Computed values

1. triclinic TiWSb₂O₈ in #1: r²SCAN, static, by perturbation theory static Kurtz–Perry effective NLO coefficient dKP 12.32 pm/V, maximum static SHG coefficient for parallel polarizations 26.60 pm/V
2. rhombohedral Na₂TlAgF₆ in #146: HSE06 formation energy per atom -2.1 eV atom⁻¹
3. Pb3CdI8 in R-3m: r²SCAN+rVV10 ε(0) 14
4. hexagonal AcGa₂ in #191: PBEsol mean atomic volume 25 Å³/atom
5. tetragonal MgCoSi in #129: r2SCAN electrical resistivity of a square nanowire 8 nm wide at room temperature (r2SCAN) 26.1 μΩ-cm
6. monoclinic NbSBr₃ in #5: r²SCAN+rVV10 calculated band-gap energy 1.9 eV
7. orthorhombic Li₃AuO₂ in #69: r2SCAN crystallographic density Dx 5.73 g cm⁻³, energy above the convex hull of competing phases 84 meV/atom, cohesive energy 3.81 eV atom⁻¹
8. rhombohedral LiYSe₂ in #166: G0W0 with spin-orbit coupling calculated band-gap energy 2.9 eV
9. tetragonal HoCuPH in #129: r2SCAN crystallographic density Dx 7.98 g cm⁻³, energy above the convex hull of competing phases -11 meV/atom, density of states at the Fermi level 0.03 per eV per atom
10. orthorhombic NaN in #71: r2SCAN maximum local magnetic moment 0.31 Bohr magnetons, μ0M 0.00 T, FM stabilisation energy against the most favourable competing order -121 meV per magnetic atom
11. wurtz-stannite AgCd2GaSe4 in Pmn21: r²SCAN+rVV10 mean atomic volume 26 Å³/atom
12. LuScW2N6 in R3: r²SCAN+rVV10 magnetic moment 0.0 μB per atom
13. rhombohedral Pb₂TeI₂ in #166: vdW-DF3-opt2 mean atomic volume 39 Å³/atom
14. tetragonal LaScGeH in #139: PBEsol phonon-limited electrical resistivity at room temperature in the lowest-resistivity direction 38.78 μΩ-cm, ratio of the largest to the smallest principal resistivity 1.35, electron-phonon resistivity at 77 K in the Ziman approximation 6.83 μΩ-cm, phonon-limited TCR at room temperature 0.38 % per K, electron mean free time in the Drude model at room temperature 18.4 fs, unscreened plasma energy ħω_p calculated with the PBEsol functional 2.38 eV
15. tetragonal La₃Au in #123: r2SCAN crystallographic density Dx 8.01 g cm⁻³, energy above the convex hull of competing phases 68 meV/atom, cohesive energy 4.21 eV atom⁻¹, density of states at the Fermi level 1.23 per eV per atom
16. cubic ordered AgI₀.₇₅Br₀.₂₅ in #221: an optimally tuned hybrid with spin-orbit coupling calculated band-gap energy 1.8 eV